Simulation summary

formula	system	method	remark	result
reaction Ru(CH3)Cp(CO)* → Ru(CH3)(Cp)* + CO* on Ru(0001)	-	harmonic transition-state theory on r²SCAN+rVV10//rev-vdW-DF2	the same calculation in rev-vdW-DF2 missed its lab check on barriers	log10 of the forward rate constant in s⁻¹ at 200 °C 10.8; log10 of the forward rate constant in s⁻¹ at 300 °C 11.3; log10 of the forward rate constant in s⁻¹ at 400 °C 11.6; lg(k<sub>rev</sub>/s⁻¹) at 300 °C, site-normalised, unit coverages 6.2
amorphous InGaZnO<sub>4</sub> quenched at 3 K/ps	Ga atom (neighbours O at 1.82, 1.87 and 1.88 Å; H at 1.53 Å; nearest metal Ga at 3.02 Å; 1.53 Å from the defect) at an O vacancy holding one H (charge -1; as H on metal; the missing O was bonded to 1 In and 2 Ga; nearest metals Ga at 1.6 Å, In at 1.6 Å, Ga at 2.2 Å, In at 3.1 Å and Ga at 3.6 Å)	LAK on r²SCAN geometries	such values missed their lab check; a learned potential made the glass; metals trap two of the electrons, and in HSE06 such forms are almost never as stable as charge +1	NQCC C_Q for Ga-71 18.6 MHz; η (EFG) 0.86
Ta(CH<sub>3</sub>)<sub>3</sub>(NH<sub>3</sub>)Cl<sub>2</sub>(ads) → Ta(CH<sub>3</sub>)<sub>3</sub>Cl<sub>2</sub>(ads) + NH<sub>3</sub>(ads) on ε-TaN(10-11) (N termination)	-	harmonic transition-state theory on rev-vdW-DF2	this method missed its lab check on barriers; the barrier may be far too high, as the path may not begin at the reactant's lowest pose	log10 of the forward rate constant in s⁻¹ at 200 °C 4.2; log10 of the forward rate constant in s⁻¹ at 300 °C 5.9; log10 of the forward rate constant in s⁻¹ at 400 °C 7.2; lg(k<sub>rev</sub>/s⁻¹) at 300 °C, site-normalised, unit coverages -5.0
aqueous cleavage of the Ti-N bond of Ti(OH)3-NHTi(OH)3 (a cluster model of the oxidised surface of a nitride of Ti) by acetic acid	3 additional explicit H₂O, etchant at 1 mol L⁻¹, path starting with binding of the new group at the metal center	PBE0-D3(BJ)/SMD//B3LYP-D4	this method missed its lab check; includes the metal's uptake of water; the metal may hold too few waters; forms with a further bridge, which can be much lower, were left out	relative Gibbs energy of the pre-reactive complex (25 °C, separated reactants as zero) -18.2 kJ/mol; ΔG‡(TS1) vs. separated reactants (Ti–O formation, 25 °C) -5.4 kJ/mol; Gibbs free energy of the intermediate (bond intact, new non-water ligand on the metal) relative to the separated reactants at 25 °C -22.7 kJ/mol; Gibbs free energy change ΔG on going from the separated reactants to the second TS (Ti–N scission) at 25 °C -2.5 kJ/mol; G(product complex) − G(separated reactants) at 25 °C -72.5 kJ/mol
gas-phase dissociation GaMe2(acac) → GaMe2 + acac	acac: acetylacetonato	B2GP-PLYP-D3(BJ)//ωB97X-D3(BJ)	not checked against measurements	bond cleavage energy at 0 K 4.86 eV
amorphous In-Ga-Zn-O (In:Ga:Zn = 5:1:3)	O atom (neighbours Ga at 1.83 Å (which has 5 O), In at 2.10 Å (5 O), In at 2.16 Å (4 O); 3.34 Å from the defect) at an O vacancy (charge 0; the missing O was bonded to 3 In and 1 Zn; nearest metals In at 1.7 Å, In at 1.8 Å, In at 2.7 Å, Zn at 2.7 Å and In at 3.6 Å), smeared by 1 eV, energy axis anchored to the peak position measured for ZnO	r²SCAN with half a core hole	not checked against measurements; a learned potential made the glass	σ<sub>peak</sub> (O K-edge absorption, 1st of 3 peaks) 0.94 Mb; oxygen K-edge photoabsorption cross section at peak 2 of 3 1.11 Mb; absolute height of the 3rd of 3 oxygen K-edge absorption peaks 0.43 Mb
amorphous Si<sub>3</sub>N<sub>4</sub> surface with 4.3 NH<sub>2</sub> nm⁻² and 4.3 NH nm⁻²	reaction Mo(CO)6 → Mo(CO)5* + CO at a full inhibitor layer of butyltrihydroxysilane (bound by Si(nBu)(OH)3 + NH2* → SiC4H11O3* + NH3; 3.4 per nm²), 1.16 nm² supercell, gas pressure 10 Pa	transition-state theory on ωB97M-V//r²SCAN+rVV10	not checked against measurements; from a constrained structure, not a true saddle; its edge-sharing tetrahedra may be unusually reactive; one patch of a glass that a learned potential made; the final products' energy is unknown; the slab has a lower form; with estimated vibrations	log₁₀ of the net reaction rate per surface site (s⁻¹) at 150 °C, side reactions ignored -44.0; log₁₀ of the net reaction rate per surface site (s⁻¹) at 250 °C, side reactions ignored -35.6; log₁₀ of the net reaction rate per surface site (s⁻¹) at 350 °C, side reactions ignored -30.0
isolated neutral H–Fe diatomic system	lowest-energy electronic solution found, vs. two non-interacting atoms	scalar-relativistic LDA	not checked against measurements	interatomic potential at 0.6 Å 32.29 eV; interatomic potential at 0.7 Å 17.68 eV; interatomic potential at 0.8 Å 9.379 eV; interatomic potential at 0.9 Å 4.349 eV; interatomic potential at 1 Å 1.223 eV; interatomic potential at 1.1 Å -0.700 eV
gaseous MoHCl4	name: tetrachlorohydridomolybdenum	binary-encounter-Bethe (BEB) theory on Hartree-Fock orbitals with an ωB97M-V threshold	not checked against measurements; Hartree-Fock's electronic state may differ from DFT's	Maxwellian electron-impact ionization rate coefficient at T<sub>e</sub> = 2 eV 2.4e-16 m³/s; Maxwellian electron-impact ionization rate coefficient at T<sub>e</sub> = 3 eV 2.4e-15 m³/s; Maxwellian electron-impact ionization rate coefficient at T<sub>e</sub> = 5 eV 1.8e-14 m³/s; Maxwellian electron-impact ionization rate coefficient at T<sub>e</sub> = 10 eV 1.1e-13 m³/s
reaction B2* → 2 B* on Ni-terminated δ-Ni2Si(100) (axes b < a < c)	-	rev-vdW-DF2	not checked against measurements	reaction energy at infinite separation of the adsorbed species 0.21 eV
gas-phase reaction SnMe3(iPr) → SnMe3 + iPr	-	PBE0-D3(BJ)	-	Sn-C bond length to the leaving ligand in the reactant 2.170 Å; total Wiberg-Mayer bond order to the leaving ligand 0.83; relaxed force constant of the dissociating bond 197 N/m; sum of Bader atomic charges over the leaving ligand in the reactant -0.38 e; D<sub>e</sub> to unrelaxed fragments 293 kJ/mol
reaction Co(Cp)* → Co(cyclo[CCHCHCHCH])* + H* on Si-terminated CoSi2(111) precovered with 2.0 Co(Cp) per nm²	cell cross-section 1.49 nm^2	rev-vdW-DF2	this method puts whole depositions too far uphill	reaction energy at infinite separation of the adsorbed species 0.40 eV
reaction BCl(AsH<sub>3</sub>)(g) → BCl(g) + AsH<sub>3</sub>(g)	-	CCSD(T)//ωB97X-D3(BJ)	not checked against measurements; the neutral has a lower form	bond cleavage energy at 0 K 0.00 eV
SiGe (F-43m) with Sb on 1.56% of the Ge sites (3.7×10²⁰ cm⁻³)	ordered alloy, periodic array of neutral dopants, at the undoped r2SCAN lattice, no spin-orbit coupling	LAK on r²SCAN geometries	not checked against measurements	VBM shift upon doping, with host-core alignment -0.023 eV; fraction of spectral weight preserved at the valence band edge 100 %; percentage contribution of antimony to the valence band maximum (VBM) 1.0 %; host-core-aligned shift of the conduction band minimum (CBM) with doping -0.035 eV; fraction of spectral weight preserved at the conduction band edge 99 %; Sb contribution to the conduction band minimum 2.9 %
bare Mo(110) surface	reaction pyrrole → NC4H4* + H* (by N-H scission), 1.12 nm² supercell, gas pressure 10 Pa	transition-state theory on r²SCAN+rVV10	this method missed its lab check on sticking probabilities; with estimated vibrations	log₁₀ of the net reaction rate per surface site (s⁻¹) at 150 °C, side reactions ignored 4.3; log₁₀ of the net reaction rate per surface site (s⁻¹) at 250 °C, side reactions ignored 4.4; log₁₀ of the net reaction rate per surface site (s⁻¹) at 350 °C, side reactions ignored 4.4; log₁₀ of the net reaction rate per surface site (s⁻¹) at 450 °C, side reactions ignored 4.4
the gas-phase dissociative ionization e⁻ + n-C4F9 → CF3CF2CF2CF⁺ (rearranged) + F + 2 e⁻	parent molecule: nonafluorobutyl radical	ωB97M-V//ωB97X-D3(BJ)	not checked against measurements	reaction threshold energy from thermochemistry at 0 K 14.16 eV
gas-phase WCl<sub>5</sub>⁺ production via e⁻ + WCl<sub>5</sub>(NCO) → WCl<sub>5</sub>⁺ + NCO + 2e⁻	-	B2GP-PLYP-D3(BJ)//ωB97X-D3(BJ)	not checked against measurements	reaction threshold energy from thermochemistry at 0 K 11.39 eV
SiN(C(CH<sub>3</sub>)(NCH(CH<sub>3</sub>)<sub>2</sub>))(CH(CH<sub>3</sub>)<sub>2</sub>) adsorbed on the (100) surface of CoSi terminated by both Co and Si	-	optB88-vdW//rev-vdW-DF2	the same calculation in rev-vdW-DF2 missed its lab check	E<sub>form</sub> using CH<sub>4</sub>, NH<sub>3</sub>, SiH<sub>4</sub> and H<sub>2</sub> gases as references 4.81 eV
Ru(acac)3 adsorbed on Ru/Si-terminated CsCl-type RuSi(110)	acac: acetylacetonate	rev-vdW-DF2	this method missed its lab check	adsorption energy E<sub>ads</sub> (negative = bound) -1.25 eV; formation energy relative to Ru(s), CH<sub>4</sub>(g), H<sub>2</sub>O(g) and H<sub>2</sub>(g) 15.82 eV
freestanding (210)-oriented film of rocksalt MgO (Fm-3m, 16 cation layers thick)	pristine surface	r²SCAN+rVV10	not checked against measurements	average bond distance in metal layer 1 counting inward from the surface (mean of top and bottom) 2.033 Å; average bond distance in metal layer 2 counting inward from the surface (mean of top and bottom) 2.044 Å; average bond distance in metal layer 3 counting inward from the surface (mean of top and bottom) 2.093 Å; average bond distance in metal layer 4 counting inward from the surface (mean of top and bottom) 2.089 Å; average bond distance in metal layer 5 counting inward from the surface (mean of top and bottom) 2.102 Å; average bond distance in metal layer 6 counting inward from the surface (mean of top and bottom) 2.087 Å
dissociative electron ionisation of an isolated BHFCl molecule giving neutral BFCl, H⁺ and 2 outgoing electrons	-	r²SCAN-D4//ωB97X-D3(BJ)	not checked against measurements	reaction threshold energy from thermochemistry at 0 K 17.90 eV
the gas-phase dissociative ionization e⁻ + Ge(O)H2 → Ge(O)H + H⁺ + 2 e⁻	-	B2GP-PLYP-D3(BJ)//ωB97X-D3(BJ)	not checked against measurements	reaction threshold energy from thermochemistry at 0 K 16.57 eV
gaseous Rh(PMe3)	name: (trimethylphosphine)rhodium	ωB97M-V//ωB97X-D3(BJ)	more diffuse functions might bind the anion more; the ion is at best metastable	Rh 4d weight in the excess-electron MO of the relaxed anion 98 %; root-mean-square (RMS) radius of the orbital occupied by the extra electron in the geometry-optimized anion 1.1 Å
gadolinium-doped Hf<sub>0.5</sub>Zr<sub>0.5</sub>O<sub>2</sub> in the polar Pca2_1 phase, Gd on 12.5% of cation sites with compensating V_O on 3.12% of O sites	zero external stress, one Hf<sub>14</sub>Zr<sub>14</sub>Gd<sub>4</sub>O<sub>62</sub> SQS supercell, one domain, index 1 for the long axis and 3 for the polar axis, pointing along P relative to fluorite	r²SCAN+rVV10	-	e33 (clamped-ion) 0.51 C/m2; e33 − e33^(0), with e33^(0) the clamped-ion term -1.34 C/m2; clamped-ion elastic stiffness C33 419 GPa
Cl-terminated Si(100)-(2×1) (one Cl per dimer atom)	surface Si atom (bonded to 3 Si, and to O of the adsorbate; 1.9 Å below the adsorbate-free surface's top heavy atom; one of 2 alike) beside reacted Hf(OMe)4 (turned into C4H12Cl2HfO4 (with Cl2 from the slab, on Si)), coverage = 0.85/nm2	r²SCAN on r²SCAN+rVV10 geometries	other products may be lower	Si Bader charge (ground state) 0.78 e; Bader charge of Si with the core hole (hole charge included) -0.27 e
vacuum-separated HfO<sub>2</sub> (110) slab containing 8 cation planes and constructed from the non-centrosymmetric orthorhombic structure (space group Pca2_1)	polar axis ∥ c, double-sided H<sub>2</sub>O adsorption at 5 per 36 Å² per face	one-shot HSE06 on r²SCAN+rVV10 orbitals and geometries	not checked against measurements; some molecules are loosely bound and turn easily; sensitive to the arrangement of H	ionisation energy change ΔIE from the bare film (bulk band-edge reference, two-face average) -0.41 eV
rutile magnesium difluoride	phosphorus interstitial defect	DFT (r2SCAN)	-	d<sub>min</sub>(P–Mg), q = -3 2.36 Å
Cu(CH3NC(CH3)NCH2) adsorbed on Al-terminated θ-CuAl2(001)	-	rev-vdW-DF2	some starts fell apart, so it may be short-lived	r(Cu–N) within the adsorbate 1.91 Å
amorphous In-Ga-Zn-O (In:Ga:Zn = 3:1:2)	H atom (of a hydroxyl; nearest O at 1.024 and 1.54 Å; its O has Zn at 1.97 Å (which has 3 O), In at 2.15 Å (6 O), In at 2.35 Å (5 O)) at an O vacancy holding two H (charge +2; as one H on metal and a hydroxyl; the missing O was bonded to 1 In, 1 Ga and 2 Zn; nearest metals Zn at 1.7 Å, Ga at 2.0 Å, Zn at 2.1 Å, In at 3.0 Å and Ga at 3.4 Å)	HSE06 on r²SCAN geometries	such values missed their lab check, which had only other elements; a learned potential made the glass; includes a lasting rearrangement of the glass	²H quadrupole coupling C_Q (eQV_zz/h) 0.140 MHz; η (EFG) 0.07
Ge(OH)<sub>2</sub>⁺ formation from gas-phase GeH(OH)<sub>2</sub> (e⁻ + GeH(OH)<sub>2</sub> → Ge(OH)<sub>2</sub>⁺ + H + 2e⁻)	-	B2GP-PLYP-D3(BJ)//ωB97X-D3(BJ)	not checked against measurements	reaction threshold energy from thermochemistry at 0 K 10.70 eV
gas-phase reaction MoF4 → MoF3 + F	-	PBE0-D3(BJ)	-	bond dissociation energy at 298 K (as an enthalpy) 430.4 kJ/mol; ΔrS(298 K, 1 bar) 128 J/(mol K)
V_O defect in amorphous In-Ga-Zn oxide, In/Ga/Zn = 1/3/6	sample #1, 154 atoms	r²SCAN + transition-state theory	a learned potential made the glass; not checked against measurements	log₁₀ D<sub>eff</sub> (cm² s⁻¹) at 100 °C, accounting for trapping in charge state 0, with the Fermi level at the conduction-band minimum -20.7; log₁₀ D<sub>eff</sub> (cm² s⁻¹) at 200 °C, accounting for trapping in charge state 0, with the Fermi level at the conduction-band minimum -16.4; log₁₀ D<sub>eff</sub> (cm² s⁻¹) at 300 °C, accounting for trapping in charge state 0, with the Fermi level at the conduction-band minimum -13.7; log₁₀ D<sub>eff</sub> (cm² s⁻¹) at 400 °C, accounting for trapping in charge state 0, with the Fermi level at the conduction-band minimum -11.8